DFT results

BaSr3Zn8 (P3m1, No. 156)
functional: r2SCAN
ρλ figure of merit along the worst transport axis: 22.6 ×10⁻¹⁶ Ω m²

Nb4AuSnC2 (P-6m2)
functional: r2SCAN
ρλ figure of merit along the worst transport axis: 87.5 ×10⁻¹⁶ Ω m²

FeMgSn2 (Cmcm, No. 63)
functional: r2SCAN
ρλ figure of merit along the worst transport axis: 27.2 ×10⁻¹⁶ Ω m²

GaMg2Ti (P4/mmm, No. 123)
functional: r2SCAN
ρλ figure of merit along the worst transport axis: 75.0 ×10⁻¹⁶ Ω m²